First-principles data

Task: estimate the PBEsol on r²SCAN+rVV10 geometries result for a free-standing (110) slab of tetragonal (P42/nmc) ZrO2 with 6 cation layers (indices for (a, b, c) = (3.6, 3.6, 5.2) Å, 2 NH3(ads) per 26 Å² on each side) (remark: not checked against measurements; it may have no barrier to the lower form; only metastable).
Answer: specific surface energy (mean of both faces, relative to the crystal and free NH3 at 0 K) 0.73 J/m^2, E − E_ref (ref.: bulk monoclinic P21/c with isolated NH3 at 0 K) 280.1 meV per cation and adsorption energy per NH3 relative to the bare film (negative if favorable) -0.902 eV

Task: estimate the LDA on r²SCAN+rVV10 geometries result for an M-phase (P21/c) HfO2 (111) film with 5 layers of metal ions and vacuum on both sides (uncovered surfaces, 1×2 periodic cell) (remark: not checked against measurements).
Answer: specific surface energy (mean of both faces) 1.64 J/m^2, E_rel (reference: bulk monoclinic P21/c) 498.7 meV per cation and vacuum-level difference ΔE_vac between the two sides (absolute value) 0.00 eV